Within LDA, a two-dimensional structure of TiSSe (lattice parameters set to SnSSe values) is found to have a mean nearest-neighbor separation of 2.490 angstrom, a thickness t measured between outermost atomic centres of 2.659 angstrom and a mean Ti-site bond distance (CN = 6) of 2.519 angstrom.
Ru7B3 (P63mc, no. 186) (ε_biax = +2% in the (10-10) plane, all other strains zero) was studied in r2SCAN, where its mean nearest-neighbor separation equals 2.149 angstrom, its min. Ru–1NN distance equals 2.134 angstrom and its longest center-to-vertex distance in the Ru coordination polyhedron equals 2.245 angstrom.
Within r2SCAN, WV3Si2Ge2 (Pm, no. 6) (under +4.5% shear between [010] and [100]) is found to have a mean nearest-neighbor separation of 2.518 angstrom, a min. Si–1NN distance of 2.496 angstrom and a longest center-to-vertex distance in the Si coordination polyhedron of 3.064 angstrom.
Within PBE, ordered Sn0.2Si0.8C (Imm2, no. 44) (ε_biax = -4.5% in the (001) plane, all other strains zero) is found to have a mean nearest-neighbor separation of 1.859 angstrom, a min. Sn–1NN distance of 2.073 angstrom and a longest center-to-vertex distance in the Sn coordination polyhedron of 2.102 angstrom.
CoNiGeSi (P21) (-1.5% biaxial strain in the (010) plane, other dimensions held) was studied in PBE, where its mean nearest-neighbor separation equals 2.355 angstrom, its min. Si–1NN distance equals 2.340 angstrom and its longest center-to-vertex distance in the Si coordination polyhedron equals 2.842 angstrom.
A sheet of Pt3TeS2Se3 (-1% biaxial strain in its plane) was studied in PBEsol, where its mean nearest-neighbor separation equals 2.449 angstrom, its thickness t measured between outermost atomic centres equals 2.842 angstrom, its min. S–1NN distance equals 2.388 angstrom and its longest center-to-vertex distance in the S coordination polyhedron equals 2.388 angstrom.
Within PBE, TiV (Cmmm, no. 65) (lattice parameters set to TiNb values) is found to have a mean nearest-neighbor separation of 2.834 angstrom and a mean V-site bond distance (CN = 8) of 2.836 angstrom.
HfTiN2 (P4/mmm) (+1.6% uniaxial strain along [110], other dimensions held) was studied in PBEsol, where its mean nearest-neighbor separation equals 2.183 angstrom, its min. N–1NN distance equals 2.183 angstrom and its longest center-to-vertex distance in the N coordination polyhedron equals 2.223 angstrom.
Within PBE, KLaRu2O6 (P4/mmm) (+2.25% shear strain between [100] and [001]) is found to have a mean nearest-neighbor separation of 2.115 angstrom, a min. Ru–1NN distance of 1.882 angstrom and a longest center-to-vertex distance in the Ru coordination polyhedron of 2.028 angstrom.
Within PBEsol, PrFe2Ge2 (I4/mmm, no. 139) (under +2.25% shear between [100] and [001]) is found to have a mean nearest-neighbor separation of 2.467 angstrom, a min. Fe–1NN distance of 2.305 angstrom and a longest center-to-vertex distance in the Fe coordination polyhedron of 2.319 angstrom.
W2Mo2SSe7 (P3m1, no. 156) (ε_biax = -2.4% in the (0001) plane, all other strains zero) was studied in PBE+D3(BJ), where its mean nearest-neighbor separation equals 2.496 angstrom, its min. S–1NN distance equals 2.397 angstrom and its longest center-to-vertex distance in the S coordination polyhedron equals 2.397 angstrom.
YAl2N3 (Immm) (on the lattice of YSc2N3) was studied in PBEsol, where its mean nearest-neighbor separation equals 2.171 angstrom and its mean Al-site bond distance (CN = 6) equals 2.260 angstrom.
Within PBEsol, TaSiCSn (Pmm2, no. 25) (ε_biax = -2.4% in the (001) plane, all other strains zero) is found to have a mean nearest-neighbor separation of 2.111 angstrom, a min. Sn–1NN distance of 2.145 angstrom and a longest center-to-vertex distance in the Sn coordination polyhedron of 2.145 angstrom.
Within PBEsol, Ba2PbSnO6 (Cmmm) (on the lattice of Ba2TiSnO6) is found to have a mean nearest-neighbor separation of 2.185 angstrom and a mean Pb-site bond distance (CN = 4) of 2.052 angstrom.
Within PBE, CaCo2P2 (I4/mmm) (on the lattice of LaCo2P2) is found to have a mean nearest-neighbor separation of 2.403 angstrom and a mean Ca-site bond distance (CN = 22) of 3.413 angstrom.
Within PBEsol, W2MoO9 (Cmmm, no. 65) (under +3.38% shear between [010] and [100]) is found to have a mean nearest-neighbor separation of 1.898 angstrom, a min. W–1NN distance of 1.888 angstrom and a longest center-to-vertex distance in the W coordination polyhedron of 1.926 angstrom.
A two-dimensional structure of NbWS2Se2 (biaxially strained in plane by +1.5%) was studied in PBEsol, where its mean nearest-neighbor separation equals 2.459 angstrom, its thickness t measured between outermost atomic centres equals 3.206 angstrom, its min. W–1NN distance equals 2.403 angstrom and its longest center-to-vertex distance in the W coordination polyhedron equals 2.549 angstrom.
Within PBEsol, V2NiGaN (P4/mmm) (on the lattice of Mn2NiGaN) is found to have a mean nearest-neighbor separation of 2.021 angstrom and a mean V-site bond distance (CN = 2) of 1.857 angstrom.
Within PBE, ScMn6Ge6 (P6/mmm, no. 191) (+3% strain along [1-100], no Poisson relaxation) is found to have a mean nearest-neighbor separation of 2.549 angstrom, a min. Ge–1NN distance of 2.512 angstrom and a longest center-to-vertex distance in the Ge coordination polyhedron of 2.743 angstrom.
Within PBEsol, Cs2GeI6 (Fm-3m) (on the lattice of Cs2SnI6) is found to have a mean nearest-neighbor separation of 3.056 angstrom and a mean Ge-site bond distance (CN = 6) of 2.762 angstrom.
TaHfS2Se2 (P3m1, no. 156) (lattice parameters set to TaMoS2Se2 values) was studied in PBE+D3(BJ), where its mean nearest-neighbor separation equals 2.507 angstrom and its mean Hf-site bond distance (CN = 6) equals 2.553 angstrom.
Within PBE, CoAg2Cu (R3m, no. 160) (-3% strain along [0001], no Poisson relaxation) is found to have a mean nearest-neighbor separation of 2.596 angstrom, a min. Cu–1NN distance of 2.483 angstrom and a longest center-to-vertex distance in the Cu coordination polyhedron of 2.756 angstrom.
Within PBE, CdMgSTe (R3m) (+3% biaxial strain in the (10-10) plane, other dimensions held) is found to have a mean nearest-neighbor separation of 2.664 angstrom, a min. S–1NN distance of 2.604 angstrom and a longest center-to-vertex distance in the S coordination polyhedron of 2.645 angstrom.
Mn2Co3Pt3 (Pmm2) (on the lattice of Mn2Co3Ni3) was studied in PBEsol, where its mean nearest-neighbor separation equals 2.324 angstrom and its mean Pt-site bond distance (CN = 12) equals 2.479 angstrom.